First-principles data

* ReMoS4 (space group Cm, #8), sheet, 1 layer: DFT (LDA) average DOS within approximately ±0.2 eV of the Fermi level 0.475 states/eV per atom
* ordered GaP0.5As0.5 (space group Pm, #6), S(As) (site 1 of 3), 1 in 6: DFT-PBEsol (remark: doubtful) substitution energy 0.19 eV
* Tl3Ag (space group Fm-3m): PBE+D3(BJ) highest phonon frequency at q = 0 for the cell used in the calculation 74.93 cm-1
* Pt2CoRh (010) (space group C2/m, #12), 4.0 Å film: DFT-PBEsol net spin moment 0.91 μB per atom
* MnC2O6 (space group P21/c, #14), sheet, 1 layer: LDA+U largest local magnetic moment (spin contribution) 3.235 Bohr magnetons
* AlGa2As3 (010) (space group Imm2, #44), 12.2 Å film: PBEsol+D3(BJ) computed band gap Eg 0.91 eV
* In3GaSe4 (space group Pm), sheet, 1 layer: optB88-vdW E_form -0.46 eV atom⁻¹
* PbCdSSe (space group R3m): DFT-PBE E_form -0.52 eV atom⁻¹
* LaAs3O9 (space group C2221): DFT-PBEsol unit cell dimension a 9.036 Å, b-axis length 11.74 Å, length of lattice vector c 7.671 Å
* GeSb2Se4, neutral V(Se) (site 3 of 4) in a sheet, 28-atom cell, from the pure elements: PET-OMat-S (machine-learned potential) (remark: doubtful: it includes the strain energy of another functional's geometry) energy of formation 1.58 eV
* PdSe2 (space group Pbca, #61), neutral Pd(Se), 24-atom cell, Se-rich: r²SCAN+rVV10 energy of formation 1.75 eV
* CuBi (space group P63/mmc, #194), neutral Cu(Bi), 32-atom cell, Bi-rich: r²SCAN+rVV10 (remark: doubtful) energy of formation 0.65 eV